Calculated properties

Compound; Symmetry; Case; Method; Remark; Result
InGaZnO₄ (amorphous); -; "O atom (neighbours Zn at 1.86 Å (which has 3 O), Ga at 1.87 Å (4 O), Ga at 1.91 Å (4 O); 2.46 Å from the defect) at an O vacancy (charge 0; the missing O was bonded to 2 Ga and 2 Zn; nearest metals Ga at 1.4 Å, Zn at 1.6 Å, Zn at 2.3 Å, Ga at 2.4 Å and Zn at 3.5 Å)"; LAK ΔSCF on r2SCAN geometries; "not checked against measurements; a learned potential made the glass"; ΔBE(O 1s) relative to the O mean in the defect-free film 0.95 eV
amorphous In-Ga-Zn-O (In:Ga:Zn = 10:1:1); -; O atom (neighbours In at 2.16 Å (which has 5 O), In at 2.18 Å (5 O), In at 2.29 Å (6 O), In at 2.32 Å (7 O)), sample 2, generated by quenching, no defect introduced; HSE06 ΔSCF on r2SCAN geometries; "not checked against measurements; a learned potential made the glass"; ΔBE(O 1s) relative to the O mean in the defect-free film 0.39 eV
wurtzite beryllium monoxide; P6₃mc, no. 186; Hᵢ, charge -1, atom: O with 4 Be at 1.58 to 1.68 Å, 2.0 Å from the defect; r2SCAN ΔSCF; such values missed their lab check; "O 1s XPS chemical shift relative to the defect-free host -1.14 eV; initial-state term of ΔEB(O 1s) (defective minus perfect crystal) -1.08 eV; final-state contribution to the O 1s core-level shift relative to the perfect crystal -0.06 eV"
zinc blende Si₀.₅Ge₀.₅; -; Hᵢ–Oᵢ, an ordered alloy, charge -1, atom: O with 1 Si at 1.64 Å and 1 Ge at 1.83 Å, part of the defect; r2SCAN ΔSCF; "such values missed their lab check; one k-point can split like atoms by about 0.3 eV"; "O 1s core-level shift with respect to the oxygen interstitial in the 0 charge state -0.50 eV; O 1s initial-state CLS vs. O_i (q = 0) -0.32 eV; final-state component of the O 1s CLS (vs. O_i with q = 0) -0.18 eV"
SiO₂ on Si₀.₇₅Ge₀.₂₅(001) biaxially strained to the Si lattice constant; -; "O atom (bonded to 1 Si at 1.53 Å; 0.0 Å from the defect's centre; 5.4 Å into the amorphous SiO2 from the interface) at an O dangling bond (backed by one Si) (charge -1; 5.5 Å into the amorphous SiO2 from the interface) in a stack"; r2SCAN ΔSCF on HSE06 geometries; "atoms' shifts narrowly missed their lab check; one small model of the interface; the alloy is an ordered stand-in"; O 1s BE shift vs. the same atom without the defect -5.20 eV
amorphous Al2O3 on amorphous SiO2; -; "O atom (bonded to 3 Al at 1.75 to 2.14 Å; 3.6 Å from the defect's centre; 1.2 Å into the amorphous Al2O3 from the interface) at interstitial H (charge -1; 0.5 Å into the amorphous Al2O3 from the interface) in a stack"; HSE06 ΔSCF; "atoms' shifts narrowly missed their lab check; one small model of the interface; includes a wider rearrangement of the stack"; O 1s BE shift (reference: mean peak position inside the amorphous Al₂O₃, defect absent) -0.70 eV
MIM structure with a monoclinic ZrO₂(010) dielectric, TiN(001) electrodes and 5.5 × 10¹⁴ cm⁻² of excess O; -; "O atom (bonded to 1 Ti at 2.01 Å and 3 Zr at 2.30 to 2.48 Å; 4.0 Å from the defect's centre; 2.1 Å into the monoclinic ZrO2(010) from the electrode's outer plane) at an O vacancy (2.0 Å into the monoclinic ZrO2(010) from the electrode's outer plane) in a stack"; PBEsol ΔSCF on r2SCAN geometries; "atoms' shifts narrowly missed their lab check; one small model of the interface; includes a wider rearrangement of the stack; atoms move off their sites; the defect has rebonded away from its first site; the shift's zero is unsure by a few tenths of an eV"; "oxygen 1s core-electron binding energy relative to its average between 3 and 5.5 Å from the metal in defect-free monoclinic ZrO₂(010) -0.55 eV; initial-state contribution to the O 1s core-level shift relative to the average line 3 to 5.5 Å from the metal in defect-free monoclinic ZrO₂(010) -0.02 eV; total minus initial-state O 1s binding-energy shift, both referenced to the average 3–5.5 Å from the metal in monoclinic ZrO₂(010) without the defect -0.53 eV"
sapphire (aluminum(III) oxide); -; Ge_Al–V_O, charge +1, atom: O with 3 Al at 1.87 to 1.98 Å and 1 Ge at 1.91 Å, 1.9 Å from the defect; HSE06 ΔSCF on r2SCAN geometries; such values missed their lab check; O 1s XPS chemical shift relative to the defect-free host 0.43 eV
amorphous In-Ga-Zn-O (In:Ga:Zn = 2:1:2); -; "O atom (of a hydroxyl; neighbours Zn at 1.91 Å (which has 4 O), Zn at 2.03 Å (4 O), In at 2.28 Å (6 O); H at 1.017 Å; 1.02 Å from the defect) at interstitial H (charge -1; as a hydroxyl; nearest metals Zn at 2.4 Å, In at 2.5 Å, Zn at 2.7 Å, Zn at 2.7 Å and In at 2.9 Å)"; LAK ΔSCF on r2SCAN geometries; "a learned potential made the glass; metals trap two of the electrons, and in HSE06 such forms are almost never as stable as charge +1; includes a lasting rearrangement of the glass; without the cell's charged background, about 0.2 eV higher per unit of positive charge"; ΔBE(O 1s) relative to the O mean in the defect-free film 1.68 eV
bare CoSi2(111), ending in a Si-Co-Si trilayer; -; "O atom (in C2CoNO3; bonded to C; one of 2 alike) of reacted Co(CO)3(NO) (split into C2CoNO3 (on Co and Si) and CO (on Co)), coverage 0.91 per nm²"; PBEsol ΔSCF on r2SCAN+rVV10 geometries; "not checked against measurements; other products may be lower"; BE(O 1s) + Φ(adsorbate-free surface) − BE(O 1s, O bonded to C in Co(CO)₃(NO) gas) -2.17 eV
Ge(100)-(2×1), with one H on each dimer atom; -; "O atom (in ClMoO2; bonded to Mo; one of 2 alike) of the adsorbed product of the step Ge-H* + MoO2Cl2 → Ge-MoO2Cl* + HCl, coverage 0.78 per nm²"; PBEsol ΔSCF on r2SCAN+rVV10 geometries; "not checked against measurements; the product may have lower forms; less sure, as electrons probably drifted into a level that the hole pulls down"; O 1s core-electron binding energy shift (ΔCEBE) relative to O bound to Mo in an isolated MoO₂Cl₂ molecule -3.33 eV
orthorhombic Hf₀.₅Zr₀.₅O₂(100)/amorphous SiO₂ stack; -; "O atom (bonded to 2 Zr at 2.03 to 2.10 Å and 1 Hf at 2.15 Å; 5.8 Å into the orthorhombic Hf0.5Zr0.5O2 from the interface) in a stack"; r2SCAN ΔSCF on HSE06 geometries; "atoms' shifts narrowly missed their lab check; one small model of the interface; the alloy is an ordered stand-in"; O 1s core-level shift relative to the mean binding energy inside orthorhombic Hf₀.₅Zr₀.₅O₂ -0.09 eV